DFT results

- B3CoMn in Cmcm: r²SCAN mean Bader atomic volume of manganese 8.1 Å^3, mean Bader atomic volume of cobalt 9.0 Å^3, mean Bader atomic volume of boron 7.1 Å^3
- Cs2I7Pb2Rb in I4/mmm: r²SCAN+rVV10 mean Bader atomic volume of cesium 44.2 Å^3, mean Bader atomic volume of rubidium 36.6 Å^3, mean Bader atomic volume of lead 25.3 Å^3, mean Bader atomic volume of iodine 57.1 Å^3